First-principles data

## La₂SnO [P4/nmm]
Eliashberg theory (on r²SCAN's linear response, with PBEsol's spin-orbit correction) results
Sommerfeld coefficient γ (r2SCAN, SOC-corrected where applicable): 3.46 mJ/(mol K²)
superconducting transition temperature from anisotropic Eliashberg theory in r2SCAN, including any correction for spin-orbit coupling: 0.3 K
EPC constant λ (r2SCAN, SOC-corrected where applicable): 0.34
r2SCAN-based isotropic Migdal–Eliashberg critical temperature corrected for spin-orbit interaction where applicable: 0.0 K
λep⟨(ħω)²⟩: 159 meV²
Allen-Dynes logarithmic average frequency ωln (r2SCAN, any SOC correction included): 15.2 meV